Simulation summary

Calculations on Sc3LiIn3Si2 [P-62m] with PET-OMAD-S (machine-learned potential) yield a cell volume per atom of 18.8 A^3/atom.
With r²SCAN, we obtain for D019 Mg$_3$Y [P6$_3$/mmc] a cell volume per atom of 25.0 A^3/atom.
Calculations on AlGaBAs$_3$ [P3m1] (at a pressure of 5 GPa) with PET-OMat-S (machine-learned potential) yield a cell volume per atom of 19.2 A^3/atom.
Calculations on TaHfScO$_6$ [P4$_2$nm] (+1.5% uniaxial deformation along [100]) with r²SCAN yield a cell volume per atom of 12.1 A^3/atom.
Calculations on InMgCa [P4/nmm] (at a pressure of 4 GPa) with GGA-PBEsol yield a cell volume per atom of 24.8 A^3/atom.
With GGA-PBEsol, we obtain for Pt$_8$La$_2$CaSr [C2/m] a cell volume per atom of 22.2 A^3/atom.
Calculations on CuAu-ordered AlGaN$_2$ (at a pressure of 5 GPa) with PET-MAD-S 1.6 (machine-learned potential) yield a cell volume per atom of 10.6 A^3/atom.
With r²SCAN, we obtain for GaAl3N2Sb2 [Cmm2] a cell volume per atom of 18.8 A^3/atom.
With HSE06, we obtain for Ga$_5$Mg [R32] a cell volume per atom of 18.7 A^3/atom.
Calculations on GaInSSe [R3m] (-3% isotropic strain within the (0001) plane) with vdW-DF3-opt1 yield a cell volume per atom of 23.9 A^3/atom.
Calculations on ReNCl$_4$ [I4] (at a pressure of 2 GPa) with rVV10 yield a cell volume per atom of 20.9 A^3/atom.
Calculations on CdSnSe [P3m1] with HISS yield a cell volume per atom of 25.7 A^3/atom.
With vdW-DF-cx, we obtain for PbSrBa$_2$Te$_3$S [Pm] a cell volume per atom of 36.6 A^3/atom.
Calculations on Al$_2$PdCuTa$_2$ [C2/m] with HSE06 yield a cell volume per atom of 15.0 A^3/atom.
With GFN1-xTB (tight binding), we obtain for Ge5Si2C [P3m1] (+1.5% uniaxial strain along [11-20]) a cell volume per atom of 21.0 A^3/atom.
With r²SCAN, we obtain for AuBa$_2$O$_2$F [R$\bar{3}$m] a cell volume per atom of 22.3 A^3/atom.